Q: What does MACE-MPA-0 (machine-learned potential) give for monoclinic InAlO3 in #9?
A: The enthalpy of formation is -2.4 eV/atom.

Q: What does DFT (PBE) give for arsenic on the silicon site (As_{Si}) (next to 2 Si and 2 Sn) in tetragonal ordered Sn0.25Si0.75 in #115 (1 in 24)?
A: The energy of substitution is 0.3 eV.

Q: What does PET-MAD-S 1.6 (machine-learned potential) give for tetragonal SrZnNF in #129?
A: The cell volume per atom is 14 Å³ per atom.

Task: estimate the GFN1-xTB (tight binding) result for a neutral Si-on-Ge antisite (site 3 of 5) in Ge5Si in Cm (under +1.5% of biaxial strain in the (11-20) plane ({110} on the underlying cubic axes), 24-atom cell).
Answer: calculated widest gap in the density of states around EF 0.245 eV and calculated occupied-unoccupied gap 0.245 eV